Task: estimate the LAK on r2SCAN geometries result for an O atom (neighbours Ga at 1.85 Å (which has 4 O), Zn at 1.97 Å (4 O), Zn at 1.98 Å (4 O); 6.16 Å from the defect) at an O vacancy holding one H (charge 0; as H on metal; the missing O was bonded to 3 In and 1 Zn; nearest metals In at 2.1 Å, Zn at 2.3 Å, In at 2.5 Å, In at 2.8 Å and Ga at 3.0 Å) in amorphous InGaZnO$_4$ (a-InGaZnO$_4$) (remark: a learned potential made the glass; this form is never the stable one in HSE06).
Answer: site-projected s spin magnetisation (PAW sphere) 0.008 electrons and p contribution to the atom's net spin in its projector augmented-wave (PAW) sphere 0.058 electrons

Q: What does PBEsol give for the band of the Hf-N stretch of N bonded to two C and Hf (mixed with the rock of CH3 bonded to C; rock of CH3 bonded to N; 2 modes per cell) at the reacting site after the step N-H* + Hf(NEtMe)4 → N-Hf(NEtMe)3* + HNEtMe on α-cristobalite SiO2(101) with 4.9 NH2 per nm² (1.6 nm² cell) (remark: such values missed their lab check in r2SCAN+rVV10; one of several forms of this termination; the product may have lower forms)?
A: The harmonic band position averaged over modes with intensities as weights is 552 cm-1.

Task: estimate the a collision-limit estimate on CCSD(T)//PBE0-D3(BJ) result for the gas-phase reaction Ti(NMe2)3(OSiMe3) → Ti(NMe2)3 + OSiMe3 (remark: not checked against measurements).
Answer: log10 of an upper bound on the high-pressure rate constant in s⁻¹ at 200 °C -40.4, log10 of an upper bound on the high-pressure rate constant in s⁻¹ at 300 °C -29.9 and log10 of an upper bound on the high-pressure rate constant in s⁻¹ at 400 °C -22.6

Task: estimate the HSE06-D3(BJ)//r2SCAN+rVV10 result for the etch step *Mg + *OH + HBr(g) → *Mg-Br + H2O(g) (HBr turning OH into H2O) on hydroxylated MgO(111), with 13.1 bridging OH per nm² (0.91 nm² cell).
Answer: calculated HOMO–LUMO gap of the thin slab before the step, including surface states 3.80 eV, vacuum-aligned HOMO level of the starting slab -4.52 eV, pre-reaction lowest unoccupied energy level of the slab with respect to vacuum -0.72 eV, calculated electronic band gap of the thin slab model at the end of the step, including surface states, with any evolved gas removed 3.82 eV, slab HOMO energy vs. vacuum after reaction, with any gas-phase product removed -5.93 eV and E$_{LUMO}$ of the reacted slab (E$_{vac}$ = 0, any gas product removed) -2.11 eV

Task: estimate the r2SCAN+rVV10 result for La-doped polar orthorhombic Hf$_{0.5}$Zr$_{0.5}$O$_2$ (Pca2₁) with La on 6.25% of cation sites and charge-compensating vacancies on 1.56% of O sites ((001) film at +2% biaxial strain, one quasi-random Hf15Zr15La2O63 cell).
Answer: unit-cell volume per cation site 35.14 Å^3, average anion off-centering along the polar direction, relative to the fluorite sites 0.251 Å and average in-plane stress (positive = tensile, negative = compressive) 7.5 GPa

Q: What does r2SCAN+rVV10//rev-vdW-DF2 give for the elementary step SiI$_2$CH$_2$CHCH$_2$* → SiICH$_2$CHCH$_2$* + I* on the Si-terminated (011) surface of PtSi (axes b < a < c) (remark: the same calculation in rev-vdW-DF2 missed its lab check)?
A: The energy barrier for the surface reaction from the adsorbed initial state is 0.19 eV.

Task: estimate the LAK on r2SCAN geometries result for a Ga atom (bonded to 4 O; 3.76 Å from the defect) at interstitial H (charge +1; as a hydroxyl; nearest metals Ga at 2.4 Å, In at 2.7 Å, Ga at 2.8 Å, Ga at 3.0 Å and In at 3.2 Å) in a-InGaO (In:Ga = 2:1) (remark: such values missed their lab check; a learned potential made the glass).
Answer: nuclear quadrupole coupling constant C_Q of ⁷¹Ga 16.8 MHz

Q: What does r2SCAN on HSE06 geometries give for an O substitutional (O$_{C}$) in diamond (C) (charge +1, spin 1/2, about C3v symmetry, nucleus: C with 4 C at 1.54 to 1.55 Å, 2.52 Å from the atom with the most spin, mean of 6 alike)?
A: The N↑ − N↓ in the atom's Voronoi cell is 0.010 electrons.

Task: estimate the r2SCAN+rVV10 result for an adatom of F on free-standing puckered monolayer SnS (remark: not checked against measurements).
Answer: formation enthalpy of the neutral defect with respect to F$_2$(g) -2.39 eV

Q: What does CCSD(T)//PBE0-D3(BJ) give for the gas-phase reaction Cd(NEt2)2 → CdH(NEt2) + EtN=CHMe (remark: not checked against measurements)?
A: The one-step enthalpy of the transition state relative to the reactants at 298 K is 174.4 kJ/mol.

Task: estimate the ωB97M-V//PBE0-D3(BJ) result for the gas-phase reaction Hf(OiPr)4 → Hf(OiPr)3 + OiPr (remark: not checked against measurements).
Answer: BDE_298 497.6 kJ/mol, Gibbs free energy change of the reaction at 298 K and 1 bar 438 kJ/mol, Gibbs free energy change of the reaction at 500 K and 1 bar 394 kJ/mol and Gibbs free energy change of the reaction at 700 K and 1 bar 350 kJ/mol

Q: What does RPA@PBEsol//r2SCAN+rVV10 give for adsorbed WF$_6$ on hydroxylated alpha-Al$_2$O$_3$(0001), 15.3 bridging OH/nm² (coverage 0.73 per nm², intact) (remark: not checked against measurements; a bond of the surface opens)?
A: The E$_{ad}$ (negative values indicate attraction to the surface) is -0.50 eV.